DFT results

Compound, Symmetry, Case, Method, Remark, Result, measured
orthorhombic TiZr3, Pmm2, -, DFT (PBEsol), -, formation energy from the elements 0.04 eV/atom, -
rhombohedral Sr3Zn3BiAs2H3, R3, -, DFT (PBEsol), -, incompressibility 51 GPa, -
monoclinic Ga3AlAsSb3, Cm, -, DFT (PBEsol), -, V/N 27.1 Å³/atom, -
orthorhombic TiRu2RhAl2, Cmmm, -, WC, -, electronic density of states near the Fermi level (within about 0.2 eV) 0.415 states/eV per atom, -
rhombohedral Nb2Ti2C3, R3m, -, DFT (PBEsol), -, V/N 11.7 Å³/atom, -
orthorhombic YTeF, Cmcm, -, r2SCAN meta-GGA, -, formation energy from the elements -2.92 eV/atom, -
cubic MgScRh4, F-43m, on the lattice of MgLaRh4, PBEsol+DMFT, -, largest persistent d-electron local moment in the paramagnet 0.114 Bohr magnetons; maximum short-time (τ = 0) d-shell moment 1.232 Bohr magnetons; quasiparticle mass enhancement factor m*/mb 1.208, -
orthorhombic TiNbRu3Ga, Amm2, -, MACE-MPA-0 (machine-learned potential), -, VRH shear modulus G 106.9 GPa; VRH Young's modulus 279.5 GPa; Hill-averaged Poisson ratio 0.308; polycrystalline longitudinal sound velocity 6.330 km s⁻¹; shear sound speed (polycrystalline) 3.336 km s⁻¹; Debye characteristic temperature from elastic data 452.2 K, -
monoclinic Y2ZrC2N, C2/m, -, HSE06 hybrid DFT, -, electronic density of states near the Fermi level (within about 0.4 eV) 0.329 states/eV per atom; enthalpy of mixing ΔH_mix from the P-3m1 end members Y2ZrN3 and Y2ZrC3 -14.13 meV per atom, -
rhombohedral Cd4HgSTe4, R3m, -, r2SCAN+SOC, doubtful: the gap is so narrow that the bands may be crossed or inverted, "calculated direct gap Eg,dir 0.087 eV", -
tetragonal Cu2InAlS4, I-42m, on the lattice of Cu2GaAlS4, GW (G0W0@r2SCAN), -, "calculated direct gap Eg,dir 1.605 eV", -
monoclinic CsRbH4N2, Pm, "+3% biaxial strain in the (001) plane, other dimensions held", DFT (PBEsol), -, lowest q = 0 optical phonon frequency ν_opt (minus sign if imaginary) 28.37 1/cm; one-third of the trace of the high-frequency dielectric tensor 2.854; directionally averaged long-wavelength refractive index 1.689, -
AgCuIn2S2Te2, C2, -, DFT (PBEsol), -, Debye characteristic temperature from elastic data 200.1 K, -
orthorhombic W2IrNi, Pmm2, +3% uniaxial strain along [100], BEEF-vdW, -, electronic density of states near the Fermi level (within about 0.2 eV) 0.677 states/eV per atom; average band velocity magnitude at EF 4.038 10⁵ m/s; uniaxial stress σ (positive in tension) 11.60 GPa, -
TePBr, P3m1, -, r2SCAN+D3(BJ), -, hole effective mass (harmonic mean over directions) 0.634 m_0, -
Mo2CoP, Amm2, -, SevenNet-0 (machine-learned potential), doubtful: it relaxed to a cell whose proportions differ from the given one's by over 8%, lowest q = 0 optical phonon frequency ν_opt (minus sign if imaginary) 31.54 1/cm, -
rhombohedral Mg2SnSiO6, R3, -, r2SCAN meta-GGA, -, formation energy from the elements -2.64 eV/atom, -
tetragonal Ac4SeS3Br4, I-42m, -, PET-OMat-S (machine-learned potential), -, VRH shear modulus G 12.90 GPa; VRH Young's modulus 35.26 GPa; highest Γ-point phonon frequency of the simulation cell 261.3 1/cm; enthalpy of mixing ΔH_mix from the P4/nmm end members AcSBr and AcSeBr 4.243 meV per atom; Hill-averaged Poisson ratio 0.367; polycrystalline longitudinal sound velocity 3.224 km s⁻¹, -
tetragonal TiPtPd2, P4/mmm, -, HSE06 hybrid DFT, -, elastic constant C13 159.1 GPa; elastic constant C33 332.3 GPa; elastic constant C44 127.3 GPa; Hill-averaged Poisson ratio 0.292; polycrystalline longitudinal sound velocity 5.316 km s⁻¹; shear sound speed (polycrystalline) 2.883 km s⁻¹, -
tetragonal HfPt2, I4/mmm, -, PET-OMat-S (machine-learned potential), -, incompressibility 190 GPa, -
α-AgGaO2, R-3m, +4.5% shear strain between [1-100] and [11-20], DFT (PBEsol), -, ⟨dNN⟩ 1.999 angstrom; shortest Ag–neighbor distance in the first coordination shell 2.084 angstrom; longest Ag bond length in the first coordination shell 2.084 angstrom, -
NiCr2SnO6, R3, -, HSE06 hybrid DFT, -, lowest q = 0 optical phonon frequency ν_opt (minus sign if imaginary) 188.7 1/cm, -
Ba2RuTaO6, Fm-3m, -, DFT (PBEsol), -, lowest q = 0 optical phonon frequency ν_opt (minus sign if imaginary) 120.1 1/cm, -
monoclinic CaMgScWO6, Cm, -, HSE12+SOC, -, electronic density of states near the Fermi level (within about 0.4 eV) 0.197 states/eV per atom; enthalpy of mixing ΔH_mix from the C2/m end members Ca2ScWO6 and Mg2ScWO6 14.72 meV per atom, -
tetragonal MoAs, P4/nmm, on the lattice of MoSi, r2SCAN meta-GGA, -, in-plane ρ0 × λ (⊥ c) 7.902 10⁻¹⁶ Ω m²; (ρλ)_c 12.43 10⁻¹⁶ Ω m², -
tetragonal CeNI, P4/nmm, -, MACE-MPA-0+D3(BJ) (machine-learned potential), -, incompressibility 36 GPa, -
C15 LaNi2, -, -, HSE06 hybrid DFT, -, calculated VBM–CBM gap 0.00 eV, "LaNi2 (phase not stated): band gap 0 eV (a metal, no gap)"
ZrTiRh, P4/nmm, -, HSE03, without LO-TO splitting, highest-frequency Γ mode without LO–TO splitting 323 1/cm, -
tetragonal NaAlSnO4, I-4, -, DFT (PBEsol), -, VRH shear modulus G 21.52 GPa; VRH Young's modulus 55.56 GPa; elastic constant C11 82.14 GPa; elastic constant C12 29.51 GPa; elastic constant C13 34.18 GPa, -
Ti6GaSi, Pm-3, -, PET-OMat-S (machine-learned potential), -, VRH shear modulus G 53.14 GPa; VRH Young's modulus 138.1 GPa; elastic constant C11 204.0 GPa; elastic constant C12 69.97 GPa; elastic constant C44 45.48 GPa; Hill-averaged Poisson ratio 0.299, -
orthorhombic ZrNb2C2, Immm, -, DFT (PBEsol), -, electronic density of states near the Fermi level (within about 0.2 eV) 0.317 states/eV per atom; VRH shear modulus G 135.5 GPa; VRH Young's modulus 334.3 GPa; Hill-averaged Poisson ratio 0.233; polycrystalline longitudinal sound velocity 7.340 km s⁻¹; shear sound speed (polycrystalline) 4.330 km s⁻¹, -
Heusler MgNi2In, Fm-3m, -, HSE03, -, electronic density of states near the Fermi level (within about 0.2 eV) 0.439 states/eV per atom; average band velocity magnitude at EF 7.889 10⁵ m/s, -